Simulation summary

Al(CH3)2ClI adsorbed on Al-terminated γ-TiAl(110) was studied in rev-vdW-DF2, where its q_ads (Bader) equals -0.87 e, its adsorption-induced work function change at a coverage of one adsorbate per 1.37 nm² equals 0.31 eV and its ω_max of the adsorbate (harmonic) equals 3016 1/cm.